Calculated properties

At the HSE06 hybrid DFT level, interstitial H near the Si(001)/HfSiO$_{4}$ interface (0.1 Å into the Si from interface 1, the upper (001) face of Si against HfSiO4, bonded to 1 O at charge +1, bonded to 1 Si at charge -1) (remark: one site in one model; its rebonding leaves an atom further out short of a bond; this method missed its lab check) shows an isotropic Si-29 hyperfine coupling of the atom with the most spin (charge state 0) of -225.0 MHz.
According to HSE06 hybrid DFT, a Si vacancy near the interface of Si2N2O on Si(001) (0.9 Å into the Si from interface 2, at a site bonded to 1 N + 1 O + 2 Si) (remark: one site in one model; the carrier is trapped on other atoms nearby; this method missed its lab check) has an isotropic Si-29 hyperfine coupling of the atom with the most spin (charge state -1) of -439.6 MHz.
At the HSE06 hybrid DFT level, a missing O atom near the interface of SiO$_{2}$ with 4H-SiC(1$\bar{1}$00) (0.4 Å into the amorphous SiO2 from interface 1, at a site bonded to 2 Si) (remark: one site in one model; this method missed its lab check) shows an isotropic Si-29 hyperfine coupling of the atom with the most spin (charge state +1) of -124.3 MHz.
At the HSE06 hybrid DFT level, a Si dangling bond (backed by three Si, a centre of the Pb family) with added SH near the interface of Si$_{4}$O$_{5}$N$_{2}$ on (001)-oriented Si (0.9 Å into the Si from interface 1) (remark: one site in one model; the passivant also bonds to other atoms; this method missed its lab check) shows an isotropic Si-29 hyperfine coupling of the atom with the most spin (charge state +1) of -248.8 MHz.
At the HSE06 hybrid DFT level, interstitial O near the Si(001)/Al$_{2}$O$_{3}$ interface (0.6 Å into the Si from interface 2, the lower (001) face of Si against Al2O3, bonded to 2 Si at charge 0, bonded to 2 Al at charge -2) (remark: one site in one model; its depth differs with its charge; this method missed its lab check) shows an isotropic Si-29 hyperfine coupling of the atom with the most spin (charge state -1) of -280.9 MHz.
At the HSE06 hybrid DFT level, H_i at the Si$_{3}$N$_{4}$/GaN interface for both polarities of GaN (2.7 Å into the amorphous Si3N4 from interface 1, the Ga face, (0001), of GaN against Si3N4, bonded to 1 N at charge +2, bonded to 1 Si at charge -1) (remark: one site in one model; the H stays a proton, with its electrons on the stack's own atoms; this method missed its lab check) shows an isotropic Si-29 hyperfine coupling of the atom with the most spin (charge state 0) of -973.9 MHz.
At the HSE06 hybrid DFT level, near-interface O vacancy in Al$_{2}$SiO$_{5}$/GaN(0001) (2.6 Å into the amorphous Al2SiO5 from interface 1, the Ga face, (0001), of GaN against Al2SiO5, at a site bonded to 2 Si) (remark: one site in one model; this method missed its lab check) shows an isotropic Si-29 hyperfine coupling of the atom with the most spin (charge state +1) of -1277.4 MHz.
At the HSE06 hybrid DFT level, N on Si's site with added H near the interface of nitrided SiO2 on Si(001) (2.6 Å into the Si from interface 1) (remark: one site in one model; the passivant doesn't stay bonded at the defect; this method missed its lab check) shows an isotropic Si-29 hyperfine coupling of the atom with the most spin (charge state +1) of -245.1 MHz.
According to HSE06 hybrid DFT, a Si vacancy near the interface of HfO2/SiO2 on Si0.5Ge0.5(001) strained to Si (7.4 Å into the Si0.5Ge0.5 from interface 1, the upper (001) face of Si0.5Ge0.5 against SiO2, at a site bonded to 4 Si) (remark: one site in one model; this method missed its lab check) has an isotropic Si-29 hyperfine coupling of the atom with the most spin (charge state -1) of -510.6 MHz.
At the HSE06 hybrid DFT level, an O vacancy near the o-HfO$_{2}$(100)/a-SiO$_{2}$ interface (4.4 Å into the amorphous SiO2 from interface 1, at a site bonded to 2 Si) (remark: one site in one model; this method missed its lab check) shows an isotropic Si-29 hyperfine coupling of the atom with the most spin (charge state +1) of -1063.1 MHz.